We ran r2SCAN+rVV10 on rhombohedral CaGeBr4 (R-3m) and found that its density is 3.91 g/cm³, its energy above competing phases is 15 meV/atom and its cohesive energy is 3.45 eV/atom.
We ran r2SCAN meta-GGA on Na6MnO4 (P63mc) and found that its density is 2.89 g/cm³, its energy above competing phases is 34 meV/atom and its cohesive energy is 3.39 eV/atom.
We ran r2SCAN meta-GGA on orthorhombic Sr2PtSi3 (Fmmm) and found that its density is 5.45 g/cm³, its energy above competing phases is -57 meV/atom, its cohesive energy is 4.70 eV/atom and its states at Fermi level is 0.35 per eV per atom.
We ran GGA-PBE on orthorhombic cobalt monophosphide and found that its density is 6.51 g/cm³, its energy above competing phases is -26 meV/atom, its cohesive energy is 4.85 eV/atom and its states at Fermi level is 0.54 per eV per atom. Experimentally, it has a density of 6.24 g/cm³ (MnP type).
When tetragonal bismuth arsenate (I4_1/a) is calculated with r2SCAN meta-GGA, the density is 7.60 g/cm³, the energy above competing phases is -136 meV/atom and the cohesive energy is 4.18 eV/atom. Experimentally, BiAsO4 (I41/a) has a density of 7.64 g/cm³ (tetrarooseveltite, scheelite type, from X-ray cell).
We ran r2SCAN+rVV10 on NpSe2 (Cmcm) and found that its density is 8.71 g/cm³, its cohesive energy is 5.08 eV/atom and its states at Fermi level is 0.57 per eV per atom.
When trigonal ferric oxide (P3_121) is calculated with GGA-PBE, the density is 3.67 g/cm³, the energy above competing phases is 30 meV/atom and the cohesive energy is 5.09 eV/atom. As measured, Fe2O3 (R-3c) has a cohesive energy of 4.9838 eV per atom (298 K). As measured, Fe2O3 (hematite, R-3c) has a density of 5.25 g/cm³.
When Ca2Mg2As2O (I4/mmm) is calculated with r2SCAN+rVV10, the density is 3.72 g/cm³, the energy above competing phases is 6 meV/atom and the cohesive energy is 4.20 eV/atom.
We ran r2SCAN meta-GGA on rhombohedral Ag2RuTaO6 (R-3) and found that its density is 8.48 g/cm³, its energy above competing phases is 44 meV/atom, its cohesive energy is 5.18 eV/atom and its states at Fermi level is 0.07 per eV per atom.
When Li2LaSb2 (P-3m1) (no spin) is calculated with r2SCAN meta-GGA, the density is 4.69 g/cm³, the cohesive energy is 3.33 eV/atom and the states at Fermi level is 0.66 per eV per atom.
We ran r2SCAN+rVV10 on monoclinic BaSnS2 (P2_1/c) and found that its density is 4.55 g/cm³, its energy above competing phases is 36 meV/atom and its cohesive energy is 4.46 eV/atom. As measured, it has a density of 4.6298 g/cm³ (monoclinic, from X-ray cell).
When tetragonal MnV2O4 (I4_1/amd) is calculated with r2SCAN meta-GGA, the density is 4.82 g/cm³, the energy above competing phases is -48 meV/atom and the cohesive energy is 5.90 eV/atom. When MnV2O4 (cubic spinel, Fd-3m) is measured, the density is 4.7 g/cm³ (pycnometry).
We ran r2SCAN meta-GGA on tetragonal V3Ni2Al13 (I4/mmm) and found that its density is 3.89 g/cm³ and its cohesive energy is 4.19 eV/atom.
We ran r2SCAN meta-GGA on tetragonal Ba2Mo5O6N3 (P-4m2) and found that its density is 7.35 g/cm³, its cohesive energy is 5.79 eV/atom and its states at Fermi level is 0.34 per eV per atom.
When SrPd2Ge2 (I4/mmm) is calculated with GGA-PBE, the density is 7.26 g/cm³, the energy above competing phases is -32 meV/atom, the cohesive energy is 4.01 eV/atom and the states at Fermi level is 0.57 per eV per atom.
When U4PdGa12 (Im-3m) is calculated with r2SCAN meta-GGA, the density is 9.84 g/cm³, the energy above competing phases is -48 meV/atom, the cohesive energy is 4.01 eV/atom and the states at Fermi level is 0.34 per eV per atom.
When ullmannite (nickel antimony sulfide) is calculated with r2SCAN meta-GGA, the density is 6.76 g/cm³, the energy above competing phases is -13 meV/atom, the cohesive energy is 3.73 eV/atom and the states at Fermi level is 0.40 per eV per atom. Experiment gives NiSbS (P213) a density of 6.793 g/cm³ (ullmannite, calculated from unit cell, X-ray cell).
We ran r2SCAN meta-GGA on tetragonal ScIrH (P4/mmm) and found that its density is 11.02 g/cm³, its energy above competing phases is 79 meV/atom, its cohesive energy is 5.28 eV/atom and its states at Fermi level is 0.19 per eV per atom.
When CuZn2GaSe4 (P-42c) is calculated with r2SCAN+rVV10, the density is 5.48 g/cm³, the energy above competing phases is 9 meV/atom and the cohesive energy is 3.35 eV/atom.
We ran r2SCAN+rVV10 on tetragonal lutetium tantalate (I4_1/a) and found that its density is 9.92 g/cm³, its energy above competing phases is 13 meV/atom and its cohesive energy is 7.62 eV/atom. Experiment gives LuTaO4 (phase not stated) a density of 9.75 g/cm³.
We ran r2SCAN meta-GGA on CeNi4B (P6/mmm) (no spin) and found that its density is 8.64 g/cm³, its cohesive energy is 5.22 eV/atom and its states at Fermi level is 0.788 per eV per atom.
When SmThAs2S2 (Pmma) is calculated with GGA-PBE, the density is 7.42 g/cm³ and the states at Fermi level is 0.19 per eV per atom.
We ran r2SCAN+rVV10 on hexagonal Pt3Tl2 (P6_3/mmc) and found that its density is 17.10 g/cm³, its cohesive energy is 4.77 eV/atom and its states at Fermi level is 0.11 per eV per atom.
We ran r2SCAN meta-GGA on rhombohedral LaReN3 (R-3c) and found that its density is 9.96 g/cm³, its cohesive energy is 6.11 eV/atom and its states at Fermi level is 0.21 per eV per atom.
We ran r2SCAN meta-GGA on tetragonal lanthanum oxychloride and found that its density is 5.36 g/cm³, its energy above competing phases is -206 meV/atom and its cohesive energy is 6.20 eV/atom. In experiments on it, the density is 5.41 g/cm³ (PbFCl type, X-ray density from lattice constants, X-ray diffraction).
We ran r2SCAN meta-GGA on tetragonal BaFePdAs2 (I4/mmm) and found that its density is 6.76 g/cm³, its cohesive energy is 4.05 eV/atom and its states at Fermi level is 0.307 per eV per atom.
When Sc6Ru2In (Immm) is calculated with r2SCAN meta-GGA, the density is 5.08 g/cm³, the energy above competing phases is 34 meV/atom, the cohesive energy is 4.80 eV/atom and the states at Fermi level is 0.77 per eV per atom.
When monoclinic Li4Ni5O10 (C2/m) is calculated with r2SCAN+U, the density is 4.78 g/cm³ and the energy above competing phases is 40 meV/atom.
When hexagonal HfRhSn (P-62c) is calculated with GGA-PBE, the density is 11.65 g/cm³, the energy above competing phases is -97 meV/atom, the cohesive energy is 5.81 eV/atom and the states at Fermi level is 0.42 per eV per atom.
When Au3SeCl (R3m) is calculated with r2SCAN+rVV10, the density is 9.44 g/cm³, the energy above competing phases is 193 meV/atom and the cohesive energy is 3.10 eV/atom.
We ran r2SCAN meta-GGA on YHfRhAs2 (R3m) and found that its density is 8.19 g/cm³, its energy above competing phases is 126 meV/atom and its cohesive energy is 5.58 eV/atom.
We ran r2SCAN meta-GGA on monoclinic Hg4CdSeS4 (C2) and found that its density is 7.40 g/cm³ and its cohesive energy is 2.06 eV/atom.